Calculations on tetragonal ordered Ge₂.₅Si₀.₅N₄ (I4̄, No. 82) with HSE06@PBE yield a calculated band gap of 4.0 eV.
With rSCAN, we obtain for trigonal ordered InP₀.₅Sb₀.₅ (P3m1, No. 156) a calculated band gap of 0.0 eV.
With LAK, we obtain for orthorhombic Ta₄PtAl₁₁ (C222, No. 21) a calculated band gap of 0.0 eV.
With HSEsol, we obtain for hexagonal MoVP₂I₂ (P6̄m2, No. 187) (under an applied pressure of 1.5 GPa) a calculated band gap of 0.0 eV.